Calculated properties

Compound  Symmetry  Functional  Result
Cd4Zn2SSe5  No. 156  Stillinger-Weber (force field)  isotropic shear modulus μ (Hill approximation) 32.73 GPa; polycrystalline Young's modulus (Hill) 83.21 GPa; C11 110.7 GPa; C12 40.32 GPa; C13 34.31 GPa; C33 106.3 GPa
Al3P2As  No. 156  PET-OMat-S (machine-learned potential)  isotropic shear modulus μ (Hill approximation) 44.13 GPa; polycrystalline Young's modulus (Hill) 111.1 GPa; C11 143.6 GPa; C12 47.72 GPa; C13 38.39 GPa; C33 153.5 GPa
PdCu2Sn4  No. 166  SevenNet-0 (machine-learned potential)  isotropic shear modulus μ (Hill approximation) 13.64 GPa; polycrystalline Young's modulus (Hill) 38.47 GPa; C11 90.67 GPa; C12 67.66 GPa; C13 63.78 GPa; C33 75.27 GPa
AgHg2GaSe4  No. 121  DFT (LDA)  isotropic shear modulus μ (Hill approximation) 17.30 GPa; polycrystalline Young's modulus (Hill) 47.44 GPa; C11 76.04 GPa; C12 55.43 GPa; C13 54.53 GPa; C33 72.18 GPa
BaCaZnP2  No. 36  PET-OMat-S (machine-learned potential)  isotropic shear modulus μ (Hill approximation) 31.06 GPa; polycrystalline Young's modulus (Hill) 76.51 GPa; ν (Hill average) 0.232; polycrystalline longitudinal sound velocity 4.717 km s⁻¹; shear sound speed (polycrystalline) 2.787 km s⁻¹; elastic-constant Debye temperature T_D 313.1 K
NbV3Fe4Sb4  No. 215  DFT-PBEsol  isotropic shear modulus μ (Hill approximation) 65.97 GPa; polycrystalline Young's modulus (Hill) 176.3 GPa; highest zone-center phonon frequency of the computed cell 346.8 cm^-1; mixing energy relative to NbFeSb and VFeSb in the F-43m structure 11.39 meV atom⁻¹; ν (Hill average) 0.336; polycrystalline longitudinal sound velocity 5.681 km s⁻¹
Sc2InAlN4  No. 65  SevenNet-0 (machine-learned potential)  isotropic shear modulus μ (Hill approximation) 118.9 GPa; polycrystalline Young's modulus (Hill) 299.6 GPa; ν (Hill average) 0.260; polycrystalline longitudinal sound velocity 8.257 km s⁻¹; shear sound speed (polycrystalline) 4.702 km s⁻¹; elastic-constant Debye temperature T_D 697.4 K
Ru4RhAl  No. 187  PET-MAD-S 1.6 (machine-learned potential)  isotropic shear modulus μ (Hill approximation) 128.8 GPa; polycrystalline Young's modulus (Hill) 326.7 GPa; C11 417.2 GPa; C12 150.0 GPa; C13 124.1 GPa; C33 481.4 GPa